With HSE06, we obtain for a substitutional iron impurity at the gallium site adjacent to a nitrogen vacancy defect in GaN a pair binding energy ((Fe_Ga–Vac_N)³⁺ from Fe_Ga⁰ + Vac_N³⁺, > 0 is attractive) of 0.11 eV, a pair binding energy ((Fe_Ga–Vac_N)²⁺ from Fe_Ga⁰ + Vac_N²⁺, > 0 is attractive) of 0.43 eV, a pair binding energy ((Fe_Ga–Vac_N)⁺ from Fe_Ga⁰ + Vac_N⁺, > 0 is attractive) of 0.10 eV, a pair binding energy ((Fe_Ga–Vac_N)⁰ from Fe_Ga⁻ + Vac_N⁺, > 0 is attractive) of 1.31 eV and a pair binding energy ((Fe_Ga–Vac_N)⁻ from Fe_Ga⁻ + Vac_N⁰, > 0 is attractive) of 1.77 eV.